DFT results

Nb6AsP5 [Cm, no. 8], Ti substitutional on Nb (site 4 of 6), 1 out of 18 / DFT (PBE) / lattice parameter a 11.99 Å / lattice parameter b 3.366 Å / unit-cell parameter c 10.06 Å / average distance from the dopant site to its 6 nearest neighbors 2.547 Å / change in average atomic volume -0.192 %
RuCuAl4 [P4/mmm, no. 123] / SevenNet-0 (machine-learned potential) / cell volume per atom 17.0 Å3/atom
Hg2SSe [P-4m2], neutral Se vacancy, 32-atom cell / DFT (PBEsol) / average displacement of first-nearest-neighbor atoms away from the defect site -0.139 Å / maximum host-atom displacement 0.835 Å
BeMg2S2Se [P3m1, no. 156], neutral missing Be atom, supercell of 24 atoms / MS2 / total spin magnetic moment of the cell 2 μB / largest local magnetic moment (spin contribution) 0.341 μB
Ga2Al2As3Sb [R3m] / PET-OMat-S (machine-learned potential) / single-crystal elastic constant C44 31.79 GPa / Poisson's ratio (Hill) 0.243 / empirical-model Hv 5.304 GPa / longitudinal wave velocity of the polycrystalline aggregate 4.833 km/s / aggregate shear-wave velocity VS 2.816 km/s / Debye characteristic temperature from elastic data 316.8 K
orthorhombic PdS2, (010) surface plane, d_slab = 5.6 Å / DFT (PBEsol) / average nearest-neighbor distance ⟨dNN⟩ 2.154 Å / separation of the film's two opposite outermost atomic planes 4.215 Å / shortest interatomic distance 2.097 Å
ZrTiN2 [R-3m, no. 166], neutral Zr-on-Ti antisite, pure-element reservoirs, 28-atom supercell / DFT (PBEsol) / formation energy E_f 0.12 eV
Ti4Ru5Ni [P4/mmm, no. 123], Fe substitutional on Ru (next to 4 Ni, 6 Ru and 4 Ti), with 20% iron / r2SCAN meta-GGA / density of states within about 0.4 eV of the Fermi energy 0.475 states/eV per atom / spin polarisation in the vicinity of the Fermi level -39.08 % / total spin magnetic moment of the cell 3.098 μB / largest local magnetic moment (spin contribution) 2.789 μB
Sn2GeSi [R3m, no. 160] / DFT (PBEsol) (remark: doubtful) / single-crystal elastic constant C44 28.69 GPa / Poisson's ratio (Hill) 0.268 / empirical-model Hv 4.772 GPa / longitudinal wave velocity of the polycrystalline aggregate 4.436 km/s / aggregate shear-wave velocity VS 2.496 km/s / Debye characteristic temperature from elastic data 273.4 K
Hf4Sn2SiGeO16 [Pmmm, no. 47] / MACE-MPA-0 (machine-learned potential) / cell volume per atom 11.7 Å3/atom
Cs2CdHgCl6 [Fm-3m, no. 225] / PET-MAD-S 1.6 (machine-learned potential) / Voigt–Reuss–Hill shear modulus 11.93 GPa / E_Hill 31.95 GPa / ω_max(Γ) of the simulation cell 278.6 cm^-1 / Poisson's ratio (Hill) 0.339 / longitudinal wave velocity of the polycrystalline aggregate 3.324 km/s / aggregate shear-wave velocity VS 1.641 km/s
Sn3S2Se3Te, Cl substitutional on Se (site 2 of 3) in a sheet, 1 out of 9 / DFT (PBE) / lattice parameter a 3.874 Å / lattice parameter b 20.03 Å / vertical height h between the lowest and highest atoms 3.593 Å / average distance from the dopant site to its 3 nearest neighbors 2.844 Å / change in the in-plane area per atom 0.493 %
cristobalite-like GeSe2 [I-42d], (110) surface, 10.2 Å film / DFT-LDA / electron affinity (EA) 4.89 eV
SiC [Pmma] / DFT (PBEsol) / density of states within about 0.2 eV of the Fermi energy 0.144 states/eV per atom
HgGa2Se4 [C2] / r2SCAN meta-GGA / conduction-band effective mass 0.14 m_0
PtPdNi2Si3Ge [Pm, no. 6] / BLYP / cell volume per atom 15.1 Å3/atom
In3AuSn [Cm, no. 8], (010) surface plane, d_slab = 3.5 Å / WC / E_vac − EF 3.93 eV
LiTi3Se6 [P-3m1, no. 164], neutral missing Ti atom (site 1 of 2), supercell of 30 atoms / r2SCAN+rVV10 / density of states within about 0.4 eV of the Fermi energy 0.399 states/eV per atom
PtAuSn8 [C222, no. 21] / SevenNet-0 (machine-learned potential) (remark: without LO-TO splitting) / top zone-centre optical mode 134 cm^-1
LiZnPS4 [I-4, no. 82], (100) surface plane, d_slab = 14.3 Å / DFT (PBEsol) / E_surf 0.31 J m-2
HfNbCN [R3m, no. 160], neutral missing C atom, pure-element reservoirs, 28-atom supercell / DFT (PBE) (remark: doubtful: it includes the strain energy of another functional's geometry) / formation energy E_f 1.69 eV
LuScO3 [P3m1] / MACE-MPA-0 (machine-learned potential) / cell volume per atom 12.0 Å3/atom
NaGa4 [I4/mmm, no. 139], neutral missing Na atom, supercell of 25 atoms / DFT-LDA / density of states within about 0.4 eV of the Fermi energy 0.264 states/eV per atom
clinopyroxene MgGeO3, (001) surface plane, d_slab = 10.2 Å / DFT-LDA / ionisation energy 6.65 eV